Computed values

When a surface O atom (bonded to 4 La; 1.1 Å below the adsorbate-free surface's top heavy atom) beside reacted SiH2I2 (split into H2ISi (on La and O) and I (on La)) on pristine (0001) facet of hexagonal-phase La2O3 (adsorbed at an areal density of 0.83/nm²) is calculated with r²SCAN ΔSCF on r²SCAN+rVV10 geometries (remark: its lab check passed, but had no case like this; the substrate's O line converged slowly; other products may be lower), the initial-state contribution to the O 1s core-level shift relative to the substrate peak is -0.40 eV.
We ran r²SCAN on a Ga atom (bonded to 4 O; 3.90 Å from the defect) at interstitial H (charge +1; as a hydroxyl; nearest metals Ga at 2.5 Å, Ga at 2.6 Å, Ga at 2.8 Å, Ga at 2.9 Å and In at 3.1 Å) in amorphous In-Ga-O with In:Ga = 1:2 (remark: such values missed their lab check; a learned potential made the glass; includes a lasting rearrangement of the glass) and found that its quadrupole interaction constant C_Q of the ⁷¹Ga nucleus is 18.9 MHz and its η (EFG) is 0.80.